DFT results

r2SCAN+rVV10 predicts that K₂VO₂(AsO₄) (P1, no. 1) has an atomic volume of 15.4 Å³/atom.